Computed values

Crystal & Case & Method & Remark & Result \\
\hline
Al(tBu)3 adsorbed on α-cristobalite SiO2(101) with 4.9 single silanols per nm² & coverage 0.61 per nm², intact & HSE06-D3//r2SCAN+rVV10 & the same calculation in r2SCAN+rVV10 missed its lab check & ΔE$_{ads}$ (negative means binding) -1.55 eV \\
AlMe3 adsorbed on bare amorphous InGaZnO4 & coverage 0.86 per nm², intact & HSE06-D3//r2SCAN+rVV10 & not checked against measurements; one small patch, and a learned potential made the glass; counts from the monomer, though the vapour can be largely dimers; at best metastable, as a reacted form is lower in r2SCAN+rVV10 & ΔE$_{ads}$ (negative means binding) -2.44 eV \\
PH$_3$(ads) on β-Si$_3$N$_4$(0001), surface termination 6.0 OH/nm² + 6.0 NH/nm² & coverage 0.67 per nm², intact & HSE06-D3//r2SCAN+rVV10 & not checked against measurements; the surface is metastable, as it has a lower form & ΔE$_{ads}$ (negative means binding) -0.38 eV \\
hexafluoroacetylacetone (enol) adsorbed on hydroxylated bixbyite Y2O3(111), with 3.1 bridging OH per nm² & coverage 0.52 per nm², intact & RPBE-D3//r2SCAN+rVV10 & not checked against measurements; at best metastable, as a reacted form is lower in r2SCAN+rVV10 & ΔE$_{ads}$ (negative means binding) -1.61 eV \\
MeOH adsorbed on Si(111), with one H on each top Si atom & coverage 0.87 per nm², intact & RPA@PBEsol//r2SCAN+rVV10 & not checked against measurements & ΔE$_{ads}$ (negative means binding) -0.12 eV \\
H2S adsorbed on bare MgO(100) & coverage 0.71 per nm², intact & r2SCAN+rVV10 & not checked against measurements; at best metastable, as a reacted form is lower in r2SCAN+rVV10 & ΔE$_{ads}$ (negative means binding) -0.39 eV \\
MoCp2Cl2 adsorbed on Mo(110) & - & RPBE//rev-vdW-DF2 & the same calculation in rev-vdW-DF2 missed its lab check; some starts fell apart, so it may be short-lived & binding energy to the surface (negative if bound) -0.93 eV; energy of formation from Mo(s), CH$_4$(g), HCl(g) and H$_2$(g) 11.63 eV \\
SiMe3Cl adsorbed on bare α-MoO3(010) & coverage 0.77 per nm², intact & RPBE-D3//r2SCAN+rVV10 & not checked against measurements; at best metastable, as a reacted form is lower in r2SCAN+rVV10 & ΔE$_{ads}$ (negative means binding) -0.32 eV \\
NEt3 adsorbed on bare TiN(100) & coverage 0.86 per nm², intact & r2SCAN+rVV10 & this method missed its lab check & ΔE$_{ads}$ (negative means binding) -1.16 eV \\
H$_2$(ads) on surface-fluorinated monoclinic-phase HfO$_2$(-111) with 18.3 F per 100 Å² & coverage 0.76 per nm², intact & r2SCAN+rVV10 & not checked against measurements; the surface is metastable, as it has a lower form & ΔE$_{ads}$ (negative means binding) -0.10 eV \\
WF$_6$ adsorbed on fluorinated bixbyite In$_2$O$_3$(111) with 3.4 bridging F per nm² & coverage 0.56 per nm², intact & r2SCAN+rVV10 & not checked against measurements; at best metastable, as a reacted form is lower in r2SCAN+rVV10; a bond of the surface opens & ΔE$_{ads}$ (negative means binding) -1.66 eV \\
AlH(CH$_3$)$_2$ adsorbed on (110)-oriented, Al/Ni-terminated NiAl after prior adsorption of 7.5 Cl atoms per nm² & 0.94 nm² cell & rev-vdW-DF2 & this method missed its lab check on clean surfaces; the layer rearranges into a higher form than its reference, and a lower one may exist & binding energy to the surface (negative if bound) -1.65 eV; adsorption energy penalty vs. the clean surface (positive = weaker binding) 0.14 eV \\
Al(CH$_3$)$_2$Br adsorbed on an aluminum-terminated γ-TiAl(110) slab & - & RPBE//rev-vdW-DF2 & the same calculation in rev-vdW-DF2 missed its lab check & binding energy to the surface (negative if bound) -0.52 eV; energy of formation from Al(s), HBr(g), CH$_4$(g) and H$_2$(g) -0.27 eV \\
MoCl5 adsorbed on bare RuO2(110) & coverage 0.85 per nm², intact & rev-vdW-DF2 & the same calculation in r2SCAN+rVV10 missed its lab check; at best metastable, as a reacted form is lower in r2SCAN+rVV10 & ΔE$_{ads}$ (negative means binding) -2.07 eV \\
H$_2$ adsorbate on Ru(0001) precovered with ethylcyclopentadienyl at an areal density of 1.3 nm⁻² & 1.59 nm² cell & optB88-vdW//rev-vdW-DF2 & the same calculation in rev-vdW-DF2 missed its lab check on clean surfaces; an adsorbed state may be short-lived & binding energy to the surface (negative if bound) -0.41 eV \\
BH$_2$F adsorbed on the W(110) surface & - & optB88-vdW//rev-vdW-DF2 & the same calculation in rev-vdW-DF2 missed its lab check & binding energy to the surface (negative if bound) -2.05 eV; reaction energy to form it from the gases BH$_3$, HF and H$_2$ -3.50 eV \\
Al(N(CH3)2)2(EtCp) adsorbed on Al/Co-terminated CoAl(110) & - & optB88-vdW//rev-vdW-DF2 & the same calculation in rev-vdW-DF2 missed its lab check & binding energy to the surface (negative if bound) -3.20 eV; energy of formation from Al(s), CH$_4$(g), NH$_3$(g) and H$_2$(g) 6.79 eV \\
Ta((CH3)3CN)(N(CH3)2)3 adsorbed on Al-terminated Al3Ta(110) & - & RPBE//rev-vdW-DF2 & the same calculation in rev-vdW-DF2 missed its lab check & binding energy to the surface (negative if bound) 0.32 eV; energy of formation from Ta(s), CH$_4$(g), NH$_3$(g) and H$_2$(g) 10.24 eV \\
Zr(OtBu)4 adsorbed on hydroxylated α-Al2O3(0001), with 15.3 bridging OH per nm² & coverage 0.73 per nm², intact & rev-vdW-DF2//r2SCAN+rVV10 & not checked against measurements & ΔE$_{ads}$ (negative means binding) -0.94 eV \\
HCHO on Ir(111) bearing a (2×2) quarter layer of O at fcc sites & coverage 0.98 per nm², intact & rev-vdW-DF2 & not checked against measurements; at best metastable, as a reacted form is lower in r2SCAN+rVV10 & ΔE$_{ads}$ (negative means binding) -0.82 eV \\
H2S adsorbed on bare Re(0001) & coverage 0.95 per nm², intact & RPBE & the same calculation in r2SCAN+rVV10 missed its lab check; at best metastable, as a reacted form is lower in r2SCAN+rVV10 & ΔE$_{ads}$ (negative means binding) -0.49 eV \\
SiMeCl3 adsorbed on bare Cu(111) & coverage 1.14 per nm², intact & rev-vdW-DF2 & the same calculation in r2SCAN+rVV10 missed its lab check; at best metastable, as a reacted form is lower in r2SCAN+rVV10 & ΔE$_{ads}$ (negative means binding) -0.41 eV \\
BCl$_3$/GaN(0001) with NH$_2$ and NH$_3$ on the top-layer Ga atoms in a 3:1 ratio & coverage 0.95 per nm², intact & ωB97M-V//r2SCAN+rVV10 & not checked against measurements; the slab has an unscreened polarization field & ΔE$_{ads}$ (negative means binding) -0.98 eV \\
trimethylgallium molecule adsorbed on the bare (110) surface of GaAs & coverage 0.74 per nm², intact & rev-vdW-DF2//r2SCAN+rVV10 & the same calculation in r2SCAN+rVV10 missed its lab check; at best metastable, as a reacted form is lower in r2SCAN+rVV10 & ΔE$_{ads}$ (negative means binding) -0.76 eV \\
SiMe3Cl adsorbed on bare In0.5Ga0.5As(110) & coverage 0.69 per nm², intact & HSE06-D3//r2SCAN+rVV10 & the same calculation in r2SCAN+rVV10 missed its lab check; the alloy is an ordered stand-in & ΔE$_{ads}$ (negative means binding) -0.83 eV \\
Al(CH$_3$CH(CH$_2$)CH$_3$)2Cl on Al-terminated RuAl(100) & - & rev-vdW-DF2 & this method missed its lab check & binding energy to the surface (negative if bound) -2.04 eV; energy of formation from Al(s), CH$_4$(g), HCl(g) and H$_2$(g) 1.97 eV \\
OH adsorbed on bare AlN(10-10) & coverage 1.08 per nm², intact & rev-vdW-DF2//r2SCAN+rVV10 & not checked against measurements & ΔE$_{ads}$ (negative means binding) -3.44 eV \\
Al(C2H5)2(dmap) adsorbed on Al-terminated θ-CuAl2(001) & dmap: 1-dimethylamino-2-propoxide & r2SCAN+rVV10//rev-vdW-DF2 & the same calculation in rev-vdW-DF2 missed its lab check & binding energy to the surface (negative if bound) -1.93 eV; formation energy (reference states: Al(s), CH$_4$(g), H$_2$O(g), NH$_3$(g), H$_2$(g)) 4.65 eV \\
2,2,6,6-tetramethyl-3,5-heptanedione (enol) adsorbed on 4H-SiC(0001), with one OH on each top Si atom & coverage 0.56 per nm², intact & rev-vdW-DF2//r2SCAN+rVV10 & not checked against measurements; an idealized termination & ΔE$_{ads}$ (negative means binding) -0.65 eV \\
H$_2$O on Rh(111) with 11.9 preadsorbed O atoms per nm² & 1.01 nm² cell & r2SCAN+rVV10//rev-vdW-DF2 & the same calculation in rev-vdW-DF2 missed its lab check on clean surfaces; the slab's lower magnetic state isn't used & binding energy to the surface (negative if bound) -0.89 eV; adsorption energy penalty vs. the clean surface (positive = weaker binding) -0.24 eV \\
C2H6 adsorbed on bare Cu2O(111) & coverage 0.81 per nm², intact & rev-vdW-DF2//r2SCAN+rVV10 & - & ΔE$_{ads}$ (negative means binding) -0.34 eV \\
MoO$_2$Br adsorbate on a tetragonal MoSi$_2$(112) slab with Si termination and a pre-existing O adlayer of 12.1 atoms nm⁻² & 1.24 nm² cell & r2SCAN+rVV10//rev-vdW-DF2 & the same calculation in rev-vdW-DF2 missed its lab check on clean surfaces; the surface itself rearranges; the layer has a lower arrangement that the search missed; may include a further rebuilding of the surface & binding energy to the surface (negative if bound) -2.86 eV; adsorption energy penalty vs. the clean surface (positive = weaker binding) 2.43 eV \\